{"compound": "pristine RuAl (110) facet", "system": "surface Ru atom (bonded to 6 Al and 4 Ru, and to N and Ta of the adsorbate; 0.3 Å above the adsorbate-free surface's top heavy atom; one of 2 alike) beside reacted Ta(NMe2)5 (split into C8H24N4Ta (on Al and Ru), C2H5N (on Al and Ru) and H (on Ru)), coverage 1.00 per nm²", "method": "r2SCAN on r2SCAN+rVV10 geometries", "remark": "other products may be lower", "Bader charge of Ru (ground state) [e]": -1.48, "Bader charge of Ru (with the core hole, counting its charge) [e]": -1.37, "range of the initial-state Ru 3d5/2 shifts over the like atoms (highest less lowest) [eV]": 0.09}